DFT results

iridium (Ir) (Fm3̄m, cubic), free-standing 1.73 nm thick (100) film, 9 atomic layers, 300 K, current along [001] by PBEsol + non-self-consistent spin-orbit coupling on rescaled r2SCAN geometries (remark: not checked against measurements) → ballistic conductance per unit width 33.4 G₀/nm, Sharvin conductance per unit area 1.50 ×10¹⁵ S/m², Sharvin conductance per unit area relative to the bulk value 0.770, conductivity relative to bulk at the same constant relaxation time 0.593
rhodium (Rh) (Fm3̄m, cubic), free-standing 2.29 nm thick (110) film, 17 atomic layers, 300 K, current along [1-10] by DFT (r2SCAN) (remark: not checked against measurements; magnetic here, unlike the bulk, perhaps spuriously; functionals differ widely on its moments) → ballistic conductance per unit width 52.1 G₀/nm, Sharvin conductance per unit area 1.76 ×10¹⁵ S/m², Sharvin conductance per unit area relative to the bulk value 0.762, conductivity relative to bulk at the same constant relaxation time 0.631, percentage of ballistic conductance carried by majority-spin electrons 57 %
ruthenium aluminide (RuAl) (Pm3̄m, cubic), free-standing 2.32 nm thick (110) film, 11 atomic layers, 300 K, current along [1-10] by PBEsol on rescaled r2SCAN geometries (remark: not checked against measurements; functionals differ widely on its moments) → ballistic conductance per unit width at E − EF = -0.2 eV 30.2 G₀/nm, ballistic conductance per unit width at E − EF = -0.1 eV 28.9 G₀/nm, ballistic conductance per unit width at E − EF = +0.1 eV 25.5 G₀/nm, ballistic conductance per unit width at E − EF = +0.2 eV 22.4 G₀/nm